Simulation summary

crystal	space group	theory	remark	result
B$_6$TiVW	P-6m2	r²SCAN	-	highest magnetic moment on any atom 0.66 μB; saturation magnetization 0.00 T; absolute DOS spin polarization at E$_F$ 0.00 %; E(lowest non-FM order) − E(FM) -10 meV per magnetic atom
Nb$_3$SiTe$_6$	Pnma	r2SCAN+rVV10	the magnetic order is undecided	highest magnetic moment on any atom 0.17 μB; saturation magnetization 0.02 T; absolute DOS spin polarization at E$_F$ 8 %; E(lowest non-FM order) − E(FM) 0.0 meV per magnetic atom
Ga$_2$Mo$_4$N	P4/mmm	r²SCAN	-	highest magnetic moment on any atom 0.69 μB; saturation magnetization 0.00 T; absolute DOS spin polarization at E$_F$ 0.00 %; E(lowest non-FM order) − E(FM) -14 meV per magnetic atom
Cu$_2$OTh$_2$Ti$_2$	I4/mmm	r²SCAN	the magnetic order is undecided	highest magnetic moment on any atom 0.04 μB; saturation magnetization 0.03 T; absolute DOS spin polarization at E$_F$ 11 %
W2Co3Ge	P63/mmc	r²SCAN	-	highest magnetic moment on any atom 1.14 μB; saturation magnetization 0.00 T; absolute DOS spin polarization at E$_F$ 0.00 %; E(lowest non-FM order) − E(FM) -16 meV per magnetic atom
AlFeNa$_2$O$_4$	Pc	r2SCAN+U	-	highest magnetic moment on any atom 3.79 μB; saturation magnetization 0.00 T; E(lowest non-FM order) − E(FM) -1 meV per magnetic atom
NpTe	Fm-3m	r2SCAN+rVV10	-	highest magnetic moment on any atom 3.96 μB; saturation magnetization 0.00 T; absolute DOS spin polarization at E$_F$ 0.00 %; E(lowest non-FM order) − E(FM) -325 meV per magnetic atom
B$_2$Co$_3$Fe$_4$	P4/mmm	r²SCAN	-	highest magnetic moment on any atom 2.54 μB; saturation magnetization 1.97 T; absolute DOS spin polarization at E$_F$ 44 %; E(lowest non-FM order) − E(FM) 94 meV per magnetic atom
Fe$_3$Mn$_2$Si	R-3m	r²SCAN	-	highest magnetic moment on any atom 3.78 μB; saturation magnetization 0.00 T; absolute DOS spin polarization at E$_F$ 0.00 %; E(lowest non-FM order) − E(FM) -51 meV per magnetic atom
CCr$_2$Ni$_2$Se$_2$Si$_6$Th$_4$	I4/mmm	r²SCAN	the magnetic order is undecided	highest magnetic moment on any atom 1.50 μB; saturation magnetization 0.12 T; absolute DOS spin polarization at E$_F$ 26 %; E(lowest non-FM order) − E(FM) 1 meV per magnetic atom